Simulation summary

Cs₃YH₆ (P2₁/c, #14) by PBE -> net moment 0.0 μB/atom
L21 Fe₂NbAl by r2SCAN -> net moment 0.0 μB/atom
SrMnSb₂ (Pnma, #62) by PBE -> net moment 0.0 μB/atom
Mg₂SiS₄ (I4̄, #82) by r2SCAN+rVV10 -> net moment 0.0 μB/atom
La2ReO5 (I4/m) by r2SCAN -> net moment 0.0 μB/atom
Zr2Ni3Si4 (Cmce) by r2SCAN -> net moment 0.0 μB/atom
MgVO(PO₄) (C2/c, #15) by PBE -> net moment 0.2 μB/atom
ErMgSn (I4/mmm) by PBE (remark: 4f moments left out) -> net moment 0.0 μB/atom
Zr₃O (P3̄1m, #162) by r2SCAN -> net moment 0.0 μB/atom
ordered Zr₀.₅Ti₀.₅Al (P4/mmm, #123) by r2SCAN -> net moment 0.0 μB/atom
potassium arsenide (Fm3̄m, #225) by r2SCAN+rVV10 -> net moment 0.0 μB/atom
Fe₄GaN₅ (I4̄, #82) by r2SCAN -> net moment 0.0 μB/atom
Ni₂SnS₂ (Pbcn, #60) by r2SCAN -> net moment 0.0 μB/atom
RbMg₈Se₈Br (Pm, #6) by r2SCANh -> net moment 0.0 μB/atom
Ag₂Ta₄O₁₁ (Cm, #8) by r2SCAN -> net moment 0.0 μB/atom
LiSr₂IO₆ (Fm3̄m, #225) by PBE -> net moment 0.0 μB/atom